| Compound | Space group | Functional | Remark | Formation energy [eV per atom] |
|---|---|---|---|---|
| PdPtSi | I$\bar{4}$m2, No. 119 | DFT (PBE) | - | -0.6 |
| Au$_{2}$Na$_{2}$TeSe | Amm2, No. 38 | MACE-MPA-0 (machine-learned potential) | doubtful | -0.6 |